DFT results

[BLYP] tetragonal intermetallic TiCoAg in I4mm (remark: doubtful: it includes the strain energy of another functional's geometry): formation energy = -0.05 eV/atom
[r2SCAN] B6NP5 in Pmm2: formation energy = -0.40 eV/atom
[OFR2] orthorhombic intermetallic ZrTiAu in Imma (remark: doubtful: it includes the strain energy of another functional's geometry): formation energy = -0.34 eV/atom
[SevenNet-l3i5 (machine-learned potential)] monoclinic Sr₄PbTe₄Se in Cm: formation energy = -1.54 eV/atom
[HSE06] cubic intermetallic MgHfIrRh in F4̄3m: formation energy = -1.03 eV/atom
[r2SCAN] tetragonal intermetallic Ti₄TaCo₅ in P4/mmm (remark: doubtful: it includes the strain energy of another functional's geometry): formation energy = -0.33 eV/atom
[LDA] orthorhombic TaZrWSi₆ (tantalum zirconium tungsten silicide) in Fmm2: formation energy = -0.44 eV/atom
[PET-MAD-S 1.6 (machine-learned potential)] trigonal Sr₂MgS₃ (strontium magnesium sulfide) in P3̄m1: formation energy = -2.18 eV/atom